Simulation summary

PdSiSe (space group Pca2<sub>1</sub>, #29) by PET-MAD-S 1.6 (machine-learned potential) → G<sub>H</sub> 56.79 GPa, E<sub>VRH</sub> 145.4 GPa, Poisson's ratio (Voigt–Reuss–Hill average) 0.281, longitudinal sound velocity v<sub>l</sub> (polycrystalline) 5.325 km s⁻¹, polycrystalline transverse sound velocity 2.941 km s⁻¹, elastic-constant Debye temperature T<sub>D</sub> 372.3 K
Li2HgSiS2Se2 (space group Fmm2) by DFT (PBEsol) → softest optical mode frequency at q = 0 (negative if unstable) 38.54 cm-1
SrSb<sub>4</sub>O<sub>6</sub>Br<sub>2</sub> (space group I4/mmm, #139), biaxially strained by -0.75% in the (001) plane by HSE06+D3 → out-of-plane strain ε<sub>⊥</sub> for the (001) orientation 1.198 %
ordered RhSbSe<sub>0.25</sub>S<sub>0.75</sub> (space group R3, #146), +3% biaxial strain parallel to (0001), zero out-of-plane strain by GLLB-SC → reciprocal of the direction-averaged inverse hole effective mass 0.374 mₑ
Sm2ZnSi (space group P4/mmm) by PBEsol+SOC (remark: doubtful) → density of states N(E) averaged over approximately E<sub>F</sub> ± 0.2 eV 4.254 states/eV per atom
C<sub>22</sub>H<sub>24</sub>S<sub>4</sub> (space group P-1, #2) by GW (G0W0 from PBE) → calculated E<sub>g</sub> (direct) 3.464 eV
VSe (space group Cmcm) by hybrid DFT (HSE06) → largest local spin magnetic moment μ<sub>spin</sub> 2.506 μB
YRu2Cd3 (space group P6/mmm), at 5 GPa by DFT (r2SCAN) → volumetric change -3.914 %
Fe<sub>2</sub>Au<sub>6</sub>Ag (space group C2/m, #12) by mBEEF → net magnetic moment μ 0.77 μB per atom
Ge<sub>6</sub>Se<sub>5</sub>Te (space group C2/m, #12), biaxially strained by -1% in the (010) plane by DFT (PBEsol) → calculated band gap E<sub>g</sub> 0.00 eV
AlB2-type niobium diboride by optPBE-vdW → reflectance at 589 nm 74.03 %, index of refraction at 589 nm 1.724, Im(ñ) at 589 nm 4.373, index of refraction at 193 nm 2.390, Im(ñ) at 193 nm 2.329
VScO<sub>3</sub> (space group P6<sub>3</sub>/mmc, #194) by r²SCAN+rVV10 (remark: doubtful: it includes the strain energy of another functional's geometry) → E<sub>form</sub> -3.07 eV atom⁻¹